Computed values

HSE06 on r2SCAN geometries run on InGaZnO4 (amorphous, quench rate = 3 K/ps), O atom (neighbours Ga at 1.87 Å (which has 4 O), Zn at 1.93 Å (4 O), Zn at 2.06 Å (4 O), Zn at 2.20 Å (4 O); 2.64 Å from the defect) at an O vacancy (charge +1; the missing O was bonded to 1 In, 1 Ga and 2 Zn; nearest metals Zn at 1.9 Å, Ga at 2.0 Å, In at 2.5 Å, Zn at 2.9 Å and Ga at 3.7 Å) (remark: a learned potential made the glass; this form is never the stable one in HSE06) finished: s-channel spin population in the atom's projector augmented-wave sphere = 0.007 electrons, p spin population ρ_p inside the atom's PAW sphere = 0.052 electrons